## Ruddlesden-Popper form of Ca2ZrO4, (001) film at +2% biaxial strain, space group Pbca, the ideal Ruddlesden-Popper cell's axes a ≤ b
PBEsol results
remark: the same calculation in PBEsol on the r2SCAN+rVV10 structure missed its lab check
optical permittivity along a: 4.21
optical permittivity along b: 4.21
optical permittivity along c: 4.06

## CH2CHCH* → C2H2* + CH2* on Si-terminated IrSi(011) (b < a < c)
optB88-vdW//rev-vdW-DF2 results
remark: not checked against measurements
reaction energy (each species adsorbed separately): 0.73 eV